r²SCAN gives Ga4Sb3As (space group Amm2) a mass per unit volume of 5.176 g/cm³, a mean nearest-neighbour (NN) spacing of 2.568 Å, an a of 4.266 Å, a unit cell dimension b of 10.52 Å, a unit-cell parameter c of 10.29 Å and an average nearest-neighbor distance around As (CN = 4) of 2.522 Å.
r²SCAN predicts that rhombohedral Pt$_2$Au$_2$Mg$_3$Ag (space group R$\bar{3}$m, #166) has a mass per unit volume of 11.91 g/cm³, a mean nearest-neighbour (NN) spacing of 2.750 Å, an a of 5.931 Å, a unit-cell parameter c of 26.48 Å, an average nearest-neighbor distance around Ag (CN = 12) of 2.880 Å and an average nearest-neighbor distance around Mg (CN = 12) of 2.880 Å.